formula & symmetry & case & functional & remark & electron affinity [eV] \\
\hline
BiGaCS & No. 160 & 2D slab, N = 3 layers & PBE+D4 & doubtful & 6.21 \\